Computed values

Within rVV10, AtCN in R3m, No. 160 is found to have a bulk modulus K of 20 GPa. Within HSE06, Ru₃ZnZr₈ in P4/mmm, No. 123 is found to have a bulk modulus K of 134 GPa. Within PBEsol, Sc2MnFeIr2Al2 in P-4m2 is found to have a bulk modulus K of 157 GPa. Pb₃SSe₃Zn in Cm, No. 8 was studied in r2SCAN, where its bulk modulus K equals 28 GPa. Within r2SCAN, KNi₂S₂ in I4/mmm, No. 139 is found to have a bulk modulus K of 46 GPa. MgPdY in Pnma, No. 62 was studied in PET-OMat-S (machine-learned potential), where its bulk modulus K equals 68 GPa. Co₄FeSn in C2/m, No. 12 was studied in MACE-MPA-0 (machine-learned potential), where its bulk modulus K equals 154 GPa. Within PET-OMAD-S (machine-learned potential), CGe₁₀Si in Cm, No. 8 is found to have a bulk modulus K of 75 GPa. MoTa₂Ti in Immm, No. 71 was studied in PBEsol, where its bulk modulus K equals 192 GPa. CaSnO3 in R-3 was studied in MACE-MPA-0 (machine-learned potential), where its bulk modulus K equals 122 GPa. In the lab, CaSnO3 (Pnma) shows a bulk modulus of 163 GPa. Within MACE-MPA-0 (machine-learned potential), Co4SiGe in Pmc21 (on the lattice of Ru4SiGe) is found to have a bulk modulus K of 56 GPa. Al₃Ta₂Ti₂ in R-3m, No. 166 was studied in HSE06, where its bulk modulus K equals 138 GPa. Within PBEsol, Co₂GaIr₂MgTi₂ in P-4m2, No. 115 is found to have a bulk modulus K of 202 GPa. Within CHGNet 0.3.0 (machine-learned potential), KLuS₂ in P6₃/mmc, No. 194 is found to have a bulk modulus K of 40 GPa. La₂NiSn in Pnma, No. 62 was studied in SevenNet-0 (machine-learned potential) (remark: doubtful: it relaxed to a cell whose proportions differ from the given one's by over 8%), where its bulk modulus K equals 45 GPa. Mo₅W₂ in I4/mmm, No. 139 was studied in SevenNet-l3i5 (machine-learned potential), where its bulk modulus K equals 281 GPa. CrMo₆Ta in Cmmm, No. 65 was studied in SevenNet-0 (machine-learned potential), where its bulk modulus K equals 232 GPa. Within PBEsol, Fe₂MnPb₃ in Cmmm, No. 65 is found to have a bulk modulus K of 81 GPa. Within r2SCAN, Ag₂AlGa₄InLa₂ in Pmm2, No. 25 is found to have a bulk modulus K of 78 GPa. Within SevenNet-0 (machine-learned potential), Sn₂W in Fddd, No. 70 is found to have a bulk modulus K of 124 GPa. Within PET-OMat-S (machine-learned potential), AlFeMn₂Ta₂ in Cmcm, No. 63 is found to have a bulk modulus K of 184 GPa. Cu₃Ga₂Pt₃ in Pmmm, No. 47 was studied in HSE06, where its bulk modulus K equals 181 GPa. Within SevenNet-l3i5 (machine-learned potential), Al₅CuNbRu₅ in I-4m2, No. 119 is found to have a bulk modulus K of 190 GPa. Pd2B in P63/mmc was studied in MACE-MPA-0 (machine-learned potential), where its bulk modulus K equals 143 GPa. HfPt₂S₃Se₃ in P3m1, No. 156 was studied in r2SCAN+D3(BJ), where its bulk modulus K equals 45 GPa. Within EAM (force field), TaNi4 in I4/m is found to have a bulk modulus K of 208 GPa. Within SevenNet-l3i5 (machine-learned potential), B₂MgSe₄ in I4/m, No. 87 (fixed MgB₂S₄ cell) is found to have a bulk modulus K of 71 GPa. Hg₂P₃SbSn₂ in C2, No. 5 was studied in MACE-MPA-0 (machine-learned potential), where its bulk modulus K equals 49 GPa. Within PBEsol, Zr2CdAl in P4/mmm is found to have a bulk modulus K of 102 GPa. L12 Fe3Al in Pm-3m was studied in PBEsol, where its bulk modulus K equals 180 GPa. Measurements on Fe3Al (Fm-3m) find a bulk modulus of 136 GPa (298 K, isothermal). Br₂CaI₂Rb₂ in I4/mmm, No. 139 was studied in PBEsol, where its bulk modulus K equals 15 GPa. Within r2SCAN, MnRhCoAl in F-43m is found to have a bulk modulus K of 172 GPa.